Computed values

formula; system; functional; remark; zero-point correction to the activation energy measured from the separated reactants [eV]
amorphous SiO2 with 4.1 OH per nm²; reaction O-H* + Cu(hfac)2 → O-Cu(hfac)* + Hhfac (Cu(hfac)2 = bis(hexafluoroacetylacetonato)copper), 2.90 nm² cell; r2SCAN+rVV10; "one patch of a glass that a learned potential made; the slab has a lower form"; -0.10